At the DFT-HSE06 level, the (10-10) facet of Al2 Ga3 In1 N6 (P31m, trigonal) (4.8 Å thick) shows a γ_surf of 2.16 J/m2. At the DFT-PBEsol level, the (100) facet of Ba2 F2 Fe2 O1 Se2 (I4/mmm, tetragonal) (4.1 Å thick) shows a γ_surf of 0.56 J/m2. According to SevenNet-0 (machine-learned potential), the (11-20) facet of C2 In1 S1 Zr4 (P-6m2, hexagonal) (5.0 Å thick) has a γ_surf of 1.68 J/m2. According to DFT-PBEsol, the (010) facet of C1 Si3 Sn1 (Imm2, orthorhombic) (3.8 Å thick) has a γ_surf of 1.03 J/m2. At the rev-vdW-DF2 level, the (100) facet of Ge2 La1 Pd1 Si1 (I4mm, tetragonal) (11.1 Å thick) (remark: doubtful: it includes the strain energy of another functional's geometry) shows a γ_surf of 1.09 J/m2. At the DFT-r2SCAN level, the (100) facet of La1 Pd1 Sn2 (Cmcm, orthorhombic) (6.7 Å thick) shows a γ_surf of 1.03 J/m2. According to DFT-r2SCAN, the (110) facet of Ag3 F8 Zn2 (C2/m, monoclinic) (11.1 Å thick) (remark: doubtful: it includes the strain energy of another functional's geometry) has a γ_surf of 0.29 J/m2. According to DFT-r2SCAN, the (11-20) surface of La2CoAlO6 (R-3) (10.7 Å film) has a γ_surf of 1.55 J/m2. According to DFT-HSE06, the (001) facet of Au1 In6 Pd5 (P2/m, monoclinic) (14.0 Å thick) (remark: doubtful: it includes the strain energy of another functional's geometry) has a γ_surf of 0.79 J/m2. At the HISS level, the (100) facet of As2 Co1 Cr1 (Pmn2_1, orthorhombic) (10.4 Å thick) (remark: doubtful: it includes the strain energy of another functional's geometry) shows a γ_surf of 1.17 J/m2. According to PET-OMat-S (machine-learned potential), the (100) surface of InCrO3 (Pnma) (8.0 Å film) (remark: not the ground state) has a γ_surf of 1.42 J/m2. According to PBEsol+D3, the (010) facet of ordered Bi2S2.5Se0.5 (C2/m, monoclinic) (6.1 Å thick) (remark: doubtful: it includes the strain energy of another functional's geometry) has a γ_surf of 0.54 J/m2.